DFT results

amorphous In-Ga-Zn oxide (In:Ga:Zn = 3:2:1), O atom (bonded to 1 In and 2 Ga; 2.64 Å from the defect) at an O vacancy with one H 2.4 Å away (charge -1; as H on metal; the missing O was bonded to 1 In, 1 Ga and 2 Zn; the metals nearest to the vacant site are In at 1.7 Å, In at 1.9 Å, Ga at 2.5 Å, In at 2.5 Å and In at 3.4 Å)
functional: r2SCAN
remark: such values missed their lab check; a learned potential made the glass; it may ionize in a larger cell; metals trap two of the electrons, and in HSE06 such forms are almost never as stable as charge +1
¹⁷O C_Q: -5.93 MHz
electric-field-gradient (EFG) asymmetry η: 0.80

a-In-Ga-O (cation ratio In:Ga = 1:2), O atom (bonded to 2 Ga; 3.56 Å from the defect) at an O vacancy (charge 0; the missing O was bonded to 2 In and 1 Ga; nearest metals Ga at 1.5 Å, In at 1.8 Å, In at 2.3 Å, Ga at 3.4 Å and Ga at 3.4 Å)
functional: LAK on r2SCAN geometries
remark: such values missed their lab check; a learned potential made the glass; the sign means little, as η is near 1
¹⁷O C_Q: -4.84 MHz

a-Ga-Zn-O (cation ratio Ga:Zn = 1:1), O atom (bonded to 1 Ga and 3 Zn; 3.78 Å from the defect) at an O vacancy holding two H (charge +2; as one H on metal and a hydroxyl; the missing O was bonded to 2 Ga and 1 Zn; nearest metals Ga at 1.8 Å, Zn at 2.2 Å, Ga at 2.9 Å, Zn at 3.1 Å and Ga at 3.2 Å)
functional: r2SCAN
remark: such values missed their lab check; a learned potential made the glass
¹⁷O C_Q: -1.60 MHz
electric-field-gradient (EFG) asymmetry η: 0.31

amorphous indium gallium zinc oxide with an atomic ratio of In:Ga:Zn = 3:1:1, O atom (bonded to 3 In and 1 Zn; 2.44 Å from the defect) at interstitial H (charge +1; as a hydroxyl; nearest metals In at 2.4 Å, Zn at 2.5 Å, Zn at 2.6 Å, In at 2.6 Å and In at 2.6 Å)
functional: LAK on r2SCAN geometries
remark: such values missed their lab check; a learned potential made the glass; the sign means little, as η is near 1
¹⁷O C_Q: 1.33 MHz

a-In-Ga-O (cation ratio In:Ga = 2:1), O atom (bonded to 2 In and 2 Ga at 1.91 to 2.52 Å), defect-free, melt-quenched sample 4
functional: r2SCAN
remark: such values missed their lab check; a learned potential made the glass
¹⁷O C_Q: 4.07 MHz
electric-field-gradient (EFG) asymmetry η: 0.86

amorphous In-Ga oxide (In:Ga = 1:1), O atom (bonded to 2 In and 1 Ga; 3.70 Å from the defect) at an O vacancy (charge +2; the missing O was bonded to 3 In and 1 Ga; nearest metals In at 2.4 Å, In at 2.5 Å, Ga at 2.7 Å, In at 2.7 Å and Ga at 3.2 Å)
functional: r2SCAN
remark: such values missed their lab check; a learned potential made the glass; the structure isn't a minimum in HSE06
¹⁷O C_Q: 5.44 MHz
electric-field-gradient (EFG) asymmetry η: 0.18

amorphous In-Ga-Zn oxide (In:Ga:Zn = 1:2:1), O atom (bonded to 1 In and 2 Ga at 1.85 to 2.13 Å), defect-free, quenched sample 7
functional: r2SCAN
remark: such values missed their lab check; a learned potential made the glass
¹⁷O C_Q: 4.47 MHz
electric-field-gradient (EFG) asymmetry η: 0.80

amorphous indium gallium zinc oxide with an atomic ratio of In:Ga:Zn = 1:3:2, O atom (bonded to 3 Ga and 1 Zn; 2.67 Å from the defect) at interstitial H (charge +1; as a hydroxyl; nearest metals Ga at 2.3 Å, Ga at 2.4 Å, Zn at 2.5 Å, Zn at 2.9 Å and Ga at 3.1 Å)
functional: HSE06 on r2SCAN geometries
remark: such values missed their lab check; a learned potential made the glass; includes a lasting rearrangement of the glass
¹⁷O C_Q: 2.67 MHz

glassy In2O3, O atom (bonded to 4 In; 3.45 Å from the defect) at an O vacancy (charge 0; the missing O was bonded to 4 In; nearest metals In at 1.7 Å, In at 2.0 Å, In at 2.3 Å, In at 2.7 Å and In at 3.4 Å)
functional: HSE06 on r2SCAN geometries
remark: such values missed their lab check; a learned potential made the glass; the sign means little, as η is near 1
¹⁷O C_Q: 1.42 MHz

amorphous Ga-Zn oxide (Ga:Zn = 1:2), O atom (bonded to 1 Ga and 2 Zn; 2.88 Å from the defect) at an O vacancy holding one H (charge -1; as H on metal; the missing O was bonded to 3 Ga; nearest metals Ga at 1.5 Å, Ga at 1.9 Å, Ga at 2.0 Å, Zn at 2.5 Å and Zn at 3.4 Å)
functional: HSE06 on r2SCAN geometries
remark: such values missed their lab check; a learned potential made the glass; it may ionize in a larger cell; metals trap two of the electrons, and in HSE06 such forms are almost never as stable as charge +1
¹⁷O C_Q: 4.12 MHz

a-In-Ga-O (cation ratio In:Ga = 1:5), O atom (bonded to 3 Ga; 3.21 Å from the defect) at an O vacancy with two H 4.2 and 7.2 Å away (charge +2; as one H on metal and a hydroxyl; the missing O was bonded to 3 Ga; the metals nearest to the vacant site are Ga at 1.9 Å, Ga at 2.2 Å, Ga at 2.3 Å, Ga at 3.0 Å and Ga at 3.0 Å)
functional: HSE06 on r2SCAN geometries
remark: such values missed their lab check; a learned potential made the glass
¹⁷O C_Q: 4.41 MHz

amorphous In-Ga-Zn oxide (In:Ga:Zn = 1:3:6), O atom (bonded to 1 In and 3 Zn; 3.42 Å from the defect) at an O vacancy with one H 2.4 Å away (charge -1; as H on metal; the missing O was bonded to 2 In, 1 Ga and 1 Zn; the metals nearest to the vacant site are In at 1.7 Å, Ga at 1.9 Å, Zn at 2.3 Å, In at 2.6 Å and Zn at 3.4 Å)
functional: r2SCAN
remark: such values missed their lab check; a learned potential made the glass; it may ionize in a larger cell; metals trap two of the electrons, and in HSE06 such forms are almost never as stable as charge +1
¹⁷O C_Q: -2.21 MHz
electric-field-gradient (EFG) asymmetry η: 0.21